hybrid DFT (HSE06) run on monoclinic zirconia in #14, Mg atom occupying a Zr lattice site paired with a Sr atom occupying a Zr lattice site finished: binding energy (energy released on pairing) for E_F = E_v + E_g/2 = -0.52 eV, binding energy (energy released on pairing) for n-type limit, E_F = E_c = -0.52 eV
hybrid DFT (HSE06) run on monoclinic hafnium oxide in #14, In atom occupying a Hf lattice site paired with a La atom occupying a Hf lattice site (remark: the host may rearrange around In_Hf–La_Hf(+2); the host may rearrange around In_Hf(+1); the host may rearrange around La_Hf(+2)) finished: binding energy (energy released on pairing) for Fermi level at the host's own trapped hole's level = 0.89 eV
hybrid DFT (HSE06) run on 4H-silicon carbide, As atom occupying a Si lattice site paired with a Sc atom occupying a Si lattice site finished: binding energy (energy released on pairing) for p-type limit, E_F = E_v = 0.12 eV, binding energy (energy released on pairing) for E_F = E_v + E_g/2 = 0.39 eV, binding energy (energy released on pairing) for n-type limit, E_F = E_c = 0.39 eV, binding energy (energy released on pairing) for neutral defects = 3.06 eV
hybrid DFT (HSE06) run on α-quartz SiO2 in P3221, C on O's site next to C on O's site (remark: C_O–C_O(-2) has rearranged away from the named sites) finished: binding energy (energy released on pairing) for (C_O-C_O)^2- from C_O^- + C_O^- = 1.76 eV
PBE0 run on ordered Hf0.5Zr0.5O2 in #7, Al atom occupying a Hf lattice site paired with a Ti atom occupying a Hf lattice site, ordered arrangement of the alloy atoms (remark: Al_Hf–Ti_Hf can rearrange into a lower defect) finished: binding energy (energy released on pairing) for (Al_Hf-Ti_Hf)^0 from Al_Hf^0 + Ti_Hf^0 = 0.22 eV, binding energy (energy released on pairing) for (Al_Hf-Ti_Hf)^- from Al_Hf^- + Ti_Hf^0 = 0.20 eV, binding energy (energy released on pairing) for (Al_Hf-Ti_Hf)^2- from Al_Hf^- + Ti_Hf^- = -0.03 eV, binding energy (energy released on pairing) for (Al_Hf-Ti_Hf)^3- from Al_Hf^- + Ti_Hf^2- = -0.15 eV
PBE0 run on sapphire (alumina), Ca atom occupying an Al lattice site paired with a Ca atom occupying an Al lattice site (remark: the host may rearrange around Ca_Al–Ca_Al(+2)) finished: binding energy (energy released on pairing) for (Ca_Al-Ca_Al)^2+ from Ca_Al^+ + Ca_Al^+ = 0.67 eV
DFT (r2SCAN) run on wurtzite GaN in P63mc, Al on Ga's site next to As on N's site finished: binding energy (energy released on pairing) for (Al_Ga-As_N)^+ from Al_Ga^0 + As_N^+ = -0.24 eV, binding energy (energy released on pairing) for (Al_Ga-As_N)^0 from Al_Ga^0 + As_N^0 = -0.26 eV
hybrid DFT (HSE06) run on silicon (Si), P at a substitutional site paired with a vacancy finished: binding energy (energy released on pairing) for p-type limit, E_F = E_v = 0.49 eV, binding energy (energy released on pairing) for E_F = E_v + E_g/2 = 1.13 eV, binding energy (energy released on pairing) for neutral defects = 1.70 eV
DFT (r2SCAN) run on romarchite (tin monoxide), F atom occupying an O lattice site paired with an In atom occupying a Sn lattice site finished: binding energy (energy released on pairing) for (F_O-In_Sn)^0 from F_O^+ + In_Sn^- = 0.37 eV
PBE0 run on bixbyite scandium oxide, Mg atom occupying a Sc lattice site paired with a Si atom occupying a Sc lattice site (remark: the host may rearrange around Mg_Sc(+1)) finished: binding energy (energy released on pairing) for (Mg_Sc-Si_Sc)^2+ from Mg_Sc^+ + Si_Sc^+ = 0.82 eV